Computed values

rVV10 run on Ge2BiSb3Te8 [Cm], neutral Te vacancy (site 4 of 8), 42-atom cell finished: calculated E_LUMO − E_HOMO = 0.000 eV
GW (G₀W₀@r2SCAN) run on GeSi2N4 [P21/m], Sn substituting for Si (site 1 of 2), 1 in 8 finished: calculated widest band gap in the vicinity of the Fermi level = 5.103 eV, calculated E_LUMO − E_HOMO = 5.103 eV
r2SCAN run on Nb2S [C2/m, #12], S-site Cl (ClS) (site 1 of 2), substitution level 1/12 finished: density of electronic states g(E) within roughly 0.4 eV on either side of the Fermi level = 0.545 states/eV per atom
BLYP+D3(BJ) run on Sr2ZnO3 [Pnma], P substituting for O (site 1 of 3), 1 in 24 finished: total spin magnetic moment of the cell = 1 μ_B, largest atomic spin magnetic moment = 0.536 μ_B
PET-OMAD-S (machine-learned potential) run on BaCuGa4Pt2 [R-3m, #166] finished: heat of formation = -0.51 eV atom⁻¹
HSE06 run on Au5Hf [C2/m, #12], neutral Au vacancy (VAu) (site 2 of 3), Au-rich limit, 36-atom supercell (remark: doubtful: it includes the strain energy of another functional's geometry) finished: defect formation enthalpy ΔHf = 1.05 eV
r2SCAN+rVV10 run on Ruddlesden-Popper Ba2ZrO4 [I4/mmm], Co substituting for Zr, 1 in 5 finished: total spin magnetic moment of the cell = 5 μ_B, largest atomic spin magnetic moment = 3.270 μ_B
r2SCAN run on chalcopyrite-ordered GaAs0.5Sb0.5, (110) slab, film 8.4 angstroms in thickness finished: calculated minimum direct band gap = 1.327 eV; vs measured: bulk GaAs0.5Sb0.5 (alloy, F-43m): band gap 0.81 eV
r2SCAN+SOC run on C3Nb3TaW2 [P3m1, #156], neutral W on the Nb site (WNb) (site 3 of 3), relative to the pure elements, supercell of 36 atoms finished: defect formation enthalpy ΔHf = 0.93 eV
PBEsol run on Au3Ca2In2Pd [P3m1, #156], neutral Au vacancy (VAu) (next to 3 Au, 4 Ca, 3 In and 1 Pd), 32 atoms/cell finished: density of electronic states g(E) within roughly 0.4 eV on either side of the Fermi level = 0.450 states/eV per atom
BEEF-vdW run on S2SeY4 [R-3m, #166] (remark: doubtful: it includes the strain energy of another functional's geometry) finished: heat of formation = -1.67 eV atom⁻¹
r2SCAN+rVV10 run on Rh4Sc2SnZn [R-3m, #166], Zn-site In (InZn), substitution level 1/4 finished: energy of substitution = -0.07 eV
r2SCAN+D3(BJ) run on YBr3 (yttrium(III) bromide) [R-3, #148], sheet, 3-layer stack finished: VBM depth below vacuum = 7.79 eV
TM run on Mg3Cd3S2Te4 [P1], P substituting for S (next to 2 Cd and 2 Mg), 1 in 6 (remark: doubtful: it includes the strain energy of another functional's geometry) finished: energy of substitution = 2.52 eV
HSE06 run on Ga4LaSc2 [Immm, #71], (100) slab, film 6.1 angstroms in thickness finished: WF = 3.43 eV
r2SCAN run on Ir7Rh [Fm-3m, #225], neutral Ir vacancy (VIr) (next to 12 Ir), 32 atoms/cell finished: density of electronic states g(E) within roughly 0.4 eV on either side of the Fermi level = 0.966 states/eV per atom